Crystal  Space group  Functional  Remark  Result
Re2S3Te  #6  r²SCAN+D3(BJ)  without LO-TO splitting  highest zone-center phonon frequency 400 cm⁻¹
Mg2N3Ta  #15  r²SCAN  -  lowest optical phonon at the zone centre (negative if imaginary) 118.5 cm⁻¹; mean lattice thermal conductivity at 300 K 22.75 W/(m K); mean lattice thermal conductivity at 300 K with a single isotope of each element 22.94 W/(m K)